First-principles data

Ba2ZnAu (P3m1) by MACE-MPA-0 (machine-learned potential) -> elastic constant C44 5.19 GPa, Poisson's ratio (Hill average) 0.301, longitudinal speed of sound in a polycrystal 2.061 km/s, transverse speed of sound in a polycrystal 1.100 km/s, elastic Debye temperature 105.3 K
BaAlSiF (P4/nmm) by HSE06 hybrid DFT -> elastic constant C44 31.32 GPa, Poisson's ratio (Hill average) 0.268, longitudinal speed of sound in a polycrystal 4.779 km/s, transverse speed of sound in a polycrystal 2.689 km/s, elastic Debye temperature 318.9 K
Co2PtNi (I4/mmm) by EAM (force field) -> elastic constant C44 91.96 GPa, Poisson's ratio (Hill average) 0.366, longitudinal speed of sound in a polycrystal 4.559 km/s, transverse speed of sound in a polycrystal 2.098 km/s, elastic Debye temperature 309.7 K
TaRh2Ga (I4/mmm) by PET-OMat-S (machine-learned potential) -> elastic constant C44 74.59 GPa, Poisson's ratio (Hill average) 0.376, longitudinal speed of sound in a polycrystal 4.777 km/s, transverse speed of sound in a polycrystal 2.127 km/s, elastic Debye temperature 289.5 K
CaCo2SiSn (I4mm) by MACE-MPA-0 (machine-learned potential) -> elastic constant C44 55.94 GPa, Poisson's ratio (Hill average) 0.302, longitudinal speed of sound in a polycrystal 5.361 km/s, transverse speed of sound in a polycrystal 2.856 km/s, elastic Debye temperature 368.4 K
YIr2B2C (I4/mmm) by PET-OMat-S (machine-learned potential) -> elastic constant C44 28.09 GPa, Poisson's ratio (Hill average) 0.377, longitudinal speed of sound in a polycrystal 5.240 km/s, transverse speed of sound in a polycrystal 2.332 km/s, elastic Debye temperature 336.2 K
BaMgRh2N2 (P4/mmm) by PET-OMAD-S (machine-learned potential) -> elastic constant C44 18.68 GPa, Poisson's ratio (Hill average) 0.315
HfPtZn2 (F-43m) by DFT-LDA -> elastic constant C44 61.74 GPa, Poisson's ratio (Hill average) 0.435